compound & system & method & remark & result \\
\hline
isolated neutral Mn–Nb diatomic system & lowest electronic state found, relative to the separate atoms & scalar-relativistic ωB97M-V & not checked against measurements & interaction energy (1.2 Å apart) 30.06 eV; interaction energy (1.3 Å apart) 16.00 eV; interaction energy (1.4 Å apart) 7.957 eV; interaction energy (1.5 Å apart) 3.677 eV; interaction energy (1.6 Å apart) 1.547 eV; interaction energy (1.8 Å apart) -0.134 eV \\
isolated neutral Be–Zn diatomic system & lowest electronic state found, relative to the separate atoms & scalar-relativistic MP2 & not checked against measurements; less sure, as one determinant describes the pair poorly & interaction energy (2.2 Å apart) 0.703 eV \\
isolated neutral S–Sc diatomic system & lowest electronic state found, relative to the separate atoms & scalar-relativistic LDA & not checked against measurements & interaction energy (0.15 Å apart) 11568.0 eV; interaction energy (0.2 Å apart) 6630.8 eV; interaction energy (0.25 Å apart) 4228.5 eV; interaction energy (0.3 Å apart) 2874.6 eV; interaction energy (0.35 Å apart) 1966.3 eV; interaction energy (0.4 Å apart) 1386.7 eV \\
isolated neutral Se–Tl diatomic system & lowest electronic state found, relative to the separate atoms & scalar-relativistic CCSD(T) & not checked against measurements & interaction energy (0.5 Å apart) 3286.4 eV; interaction energy (0.6 Å apart) 1752.4 eV; interaction energy (0.7 Å apart) 1014.1 eV; interaction energy (0.8 Å apart) 615.2 eV; interaction energy (0.9 Å apart) 378.5 eV; interaction energy (1 Å apart) 234.8 eV \\
isolated neutral Fe–Rh diatomic system & lowest electronic state found, relative to the separate atoms & scalar-relativistic PBE0 & not checked against measurements & interaction energy (1.2 Å apart) 37.41 eV; interaction energy (1.3 Å apart) 22.03 eV; interaction energy (1.4 Å apart) 12.99 eV; interaction energy (1.5 Å apart) 6.863 eV; interaction energy (1.6 Å apart) 3.187 eV; interaction energy (1.8 Å apart) -0.625 eV \\
isolated neutral Mn–Cs diatomic system & lowest electronic state found, relative to the separate atoms & scalar-relativistic r²SCAN & not checked against measurements & interaction energy (1.3 Å apart) 46.92 eV; interaction energy (1.4 Å apart) 31.49 eV; interaction energy (1.5 Å apart) 21.19 eV; interaction energy (1.6 Å apart) 14.41 eV; interaction energy (1.8 Å apart) 7.036 eV; interaction energy (2 Å apart) 3.523 eV \\
an isolated pair of neutral Sc and Ru atoms & lowest electronic state found, relative to the separate atoms & scalar-relativistic MP2 & not checked against measurements & interaction energy (0.7 Å apart) 525.4 eV; interaction energy (0.8 Å apart) 297.5 eV; interaction energy (0.9 Å apart) 171.0 eV; interaction energy (1 Å apart) 99.70 eV; interaction energy (1.1 Å apart) 57.55 eV; interaction energy (1.2 Å apart) 31.59 eV \\
isolated neutral Al–Tc diatomic system & lowest electronic state found, relative to the separate atoms & scalar-relativistic PBE0 & not checked against measurements & interaction energy (0.5 Å apart) 1078.6 eV; interaction energy (0.6 Å apart) 606.5 eV; interaction energy (0.7 Å apart) 370.1 eV; interaction energy (0.8 Å apart) 236.4 eV; interaction energy (0.9 Å apart) 152.5 eV; interaction energy (1 Å apart) 97.60 eV \\
an isolated pair of neutral Cu and Pd atoms & lowest electronic state found, relative to the separate atoms & scalar-relativistic MP2 & not checked against measurements & interaction energy (1.6 Å apart) 7.696 eV; interaction energy (2 Å apart) -0.433 eV; interaction energy (2.2 Å apart) -0.666 eV \\
isolated neutral Cr–Ru diatomic system & lowest electronic state found, relative to the separate atoms & scalar-relativistic r²SCAN & not checked against measurements & interaction energy (1.2 Å apart) 32.44 eV; interaction energy (1.3 Å apart) 17.13 eV; interaction energy (1.4 Å apart) 8.060 eV; interaction energy (1.5 Å apart) 2.963 eV; interaction energy (1.6 Å apart) 0.285 eV; interaction energy (1.8 Å apart) -1.397 eV \\
an isolated pair of neutral Pt and Bi atoms & lowest electronic state found, relative to the separate atoms & scalar-relativistic PBE0 & not checked against measurements & interaction energy (1 Å apart) 397.7 eV; interaction energy (1.1 Å apart) 254.8 eV \\
an isolated pair of neutral B and Pd atoms & lowest electronic state found, relative to the separate atoms & scalar-relativistic LDA & not checked against measurements & interaction energy (1.5 Å apart) -4.012 eV \\
isolated neutral O–As diatomic system & lowest electronic state found, relative to the separate atoms & scalar-relativistic LDA & not checked against measurements & interaction energy (1 Å apart) 30.87 eV; interaction energy (1.1 Å apart) 13.60 eV; interaction energy (1.2 Å apart) 3.601 eV; interaction energy (1.3 Å apart) -1.985 eV; interaction energy (1.4 Å apart) -4.917 eV \\
isolated neutral Sc–Rb diatomic system & lowest electronic state found, relative to the separate atoms & scalar-relativistic PBE0 & not checked against measurements & interaction energy (1.2 Å apart) 64.37 eV; interaction energy (1.3 Å apart) 44.79 eV; interaction energy (1.4 Å apart) 31.42 eV; interaction energy (1.5 Å apart) 22.12 eV; interaction energy (1.6 Å apart) 15.57 eV; interaction energy (1.8 Å apart) 7.740 eV \\
isolated neutral Rb–Cd diatomic system & lowest electronic state found, relative to the separate atoms & scalar-relativistic ωB97M-V & not checked against measurements & interaction energy (1.3 Å apart) 62.24 eV; interaction energy (1.4 Å apart) 43.13 eV; interaction energy (1.5 Å apart) 30.29 eV; interaction energy (1.6 Å apart) 21.56 eV; interaction energy (1.8 Å apart) 11.42 eV; interaction energy (2 Å apart) 6.409 eV \\
an isolated pair of neutral Cs and Ta atoms & lowest electronic state found, relative to the separate atoms & scalar-relativistic PBE0 & not checked against measurements; lacks spin-orbit coupling, which matters here & interaction energy (2 Å apart) 5.627 eV; interaction energy (2.2 Å apart) 2.292 eV; interaction energy (2.4 Å apart) 0.678 eV; interaction energy (2.6 Å apart) -0.180 eV; interaction energy (2.8 Å apart) -0.630 eV \\
isolated neutral P–Au diatomic system & lowest electronic state found, relative to the separate atoms & scalar-relativistic r²SCAN & not checked against measurements & interaction energy (2 Å apart) -2.520 eV \\
isolated neutral Se–Te diatomic system & lowest electronic state found, relative to the separate atoms & scalar-relativistic ωB97M-V & not checked against measurements & interaction energy (0.3 Å apart) 10458.8 eV; interaction energy (0.35 Å apart) 7108.9 eV; interaction energy (0.4 Å apart) 4996.1 eV; interaction energy (0.45 Å apart) 3517.1 eV; interaction energy (0.5 Å apart) 2551.9 eV; interaction energy (0.6 Å apart) 1450.7 eV \\
an isolated pair of neutral Rh and Ba atoms & lowest electronic state found, relative to the separate atoms & scalar-relativistic MP2 & not checked against measurements & interaction energy (1.3 Å apart) 61.62 eV; interaction energy (1.4 Å apart) 36.44 eV; interaction energy (1.5 Å apart) 20.42 eV \\
isolated neutral Be–N diatomic system & lowest electronic state found, relative to the separate atoms & scalar-relativistic ωB97M-V & not checked against measurements & interaction energy (0.6 Å apart) 54.46 eV; interaction energy (0.7 Å apart) 35.20 eV; interaction energy (0.8 Å apart) 21.01 eV; interaction energy (0.9 Å apart) 11.09 eV; interaction energy (1 Å apart) 5.092 eV; interaction energy (1.1 Å apart) 1.711 eV \\
isolated neutral S–Rh diatomic system & lowest electronic state found, relative to the separate atoms & scalar-relativistic CCSD(T) & not checked against measurements & interaction energy (0.3 Å apart) 5148.5 eV; interaction energy (0.35 Å apart) 3585.4 eV; interaction energy (0.4 Å apart) 2510.3 eV; interaction energy (0.45 Å apart) 1792.2 eV; interaction energy (0.5 Å apart) 1314.7 eV; interaction energy (0.6 Å apart) 753.6 eV \\
isolated neutral Zn–Ge diatomic system & lowest electronic state found, relative to the separate atoms & scalar-relativistic ωB97M-V & not checked against measurements & interaction energy (0.6 Å apart) 837.0 eV; interaction energy (0.7 Å apart) 484.7 eV; interaction energy (0.8 Å apart) 291.4 eV; interaction energy (0.9 Å apart) 172.1 eV; interaction energy (1 Å apart) 102.6 eV; interaction energy (1.1 Å apart) 63.27 eV \\
isolated neutral Si–Cu diatomic system & lowest electronic state found, relative to the separate atoms & scalar-relativistic MP2 & not checked against measurements & interaction energy (1.1 Å apart) 33.45 eV; interaction energy (1.2 Å apart) 20.79 eV; interaction energy (1.3 Å apart) 12.72 eV; interaction energy (1.4 Å apart) 7.414 eV; interaction energy (1.5 Å apart) 3.730 eV; interaction energy (1.6 Å apart) 1.224 eV \\
isolated neutral P–In diatomic system & lowest electronic state found, relative to the separate atoms & scalar-relativistic PBE0 & not checked against measurements & interaction energy (0.6 Å apart) 794.7 eV; interaction energy (0.7 Å apart) 486.8 eV; interaction energy (0.8 Å apart) 292.9 eV; interaction energy (0.9 Å apart) 178.2 eV; interaction energy (1 Å apart) 111.4 eV; interaction energy (1.1 Å apart) 71.68 eV \\
isolated neutral Sc–Nb diatomic system & lowest electronic state found, relative to the separate atoms & scalar-relativistic r²SCAN & not checked against measurements & interaction energy (2 Å apart) -1.689 eV \\
isolated neutral K–Ge diatomic system & lowest electronic state found, relative to the separate atoms & scalar-relativistic Hartree-Fock & not checked against measurements & interaction energy (0.2 Å apart) 11252.2 eV; interaction energy (0.25 Å apart) 6873.2 eV; interaction energy (0.3 Å apart) 4443.7 eV; interaction energy (0.35 Å apart) 3033.6 eV; interaction energy (0.4 Å apart) 2172.0 eV; interaction energy (0.45 Å apart) 1599.9 eV \\
isolated neutral Ir–Pb diatomic system & lowest electronic state found, relative to the separate atoms & scalar-relativistic MP2 & not checked against measurements; lacks spin-orbit coupling, which matters here & interaction energy (2 Å apart) -0.483 eV; interaction energy (2.2 Å apart) -2.833 eV \\
isolated neutral Re–Pb diatomic system & lowest electronic state found, relative to the separate atoms & scalar-relativistic MP2 & not checked against measurements; lacks spin-orbit coupling, which matters here & interaction energy (1.2 Å apart) 150.9 eV; interaction energy (1.3 Å apart) 99.57 eV; interaction energy (1.4 Å apart) 66.02 eV; interaction energy (1.6 Å apart) 28.93 eV; interaction energy (1.8 Å apart) 11.86 eV; interaction energy (2 Å apart) 4.037 eV \\
isolated neutral Ne–Rh diatomic system & lowest electronic state found, relative to the separate atoms & scalar-relativistic CCSD(T) & not checked against measurements & interaction energy (0.25 Å apart) 5203.3 eV; interaction energy (0.3 Å apart) 3387.4 eV; interaction energy (0.35 Å apart) 2323.5 eV; interaction energy (0.4 Å apart) 1663.8 eV; interaction energy (0.45 Å apart) 1218.7 eV; interaction energy (0.5 Å apart) 891.0 eV \\
isolated neutral Mg–Si diatomic system & lowest electronic state found, relative to the separate atoms & scalar-relativistic ωB97M-V & not checked against measurements & interaction energy (0.8 Å apart) 104.2 eV; interaction energy (0.9 Å apart) 67.64 eV; interaction energy (1 Å apart) 46.07 eV; interaction energy (1.1 Å apart) 32.65 eV; interaction energy (1.2 Å apart) 23.80 eV; interaction energy (1.3 Å apart) 17.61 eV \\
isolated neutral Fe–Te diatomic system & lowest electronic state found, relative to the separate atoms & scalar-relativistic ωB97M-V & not checked against measurements & interaction energy (0.7 Å apart) 646.5 eV; interaction energy (0.8 Å apart) 399.5 eV; interaction energy (0.9 Å apart) 254.5 eV; interaction energy (1 Å apart) 163.4 eV; interaction energy (1.1 Å apart) 104.0 eV; interaction energy (1.2 Å apart) 66.82 eV \\
isolated neutral Sr–Ru diatomic system & lowest electronic state found, relative to the separate atoms & scalar-relativistic CCSD(T) & not checked against measurements; less sure, as one determinant describes the pair poorly & interaction energy (2.2 Å apart) -0.713 eV \\